Calculated properties

a near-interface V_O–H complex for Hf0.5Zr0.5O2/SiO2 on Si(001) (interface 2 (first one between SiO2 and Hf0.5Zr0.5O2), 0.1 Å into a-Hf0.5Zr0.5O2) was studied in HSE06 hybrid DFT (remark: one site in one model; the defect moves or rebonds away from this site; includes a wider rearrangement of the stack; a lower structure may be missing; the passivant doesn't stay bonded at the defect; its depth differs with its charge; not checked against measurements), where its H passivation (binding) energy vs. interstitial H at 4.8 Å depth in amorphous Hf0.5Zr0.5O2, EF − EV = 0 in Si, positive if bound equals 0.40 eV and its Eb (>0 bound) vs. interstitial H at 4.8 Å in a-Hf0.5Zr0.5O2, EF at Si mid-gap equals -0.16 eV.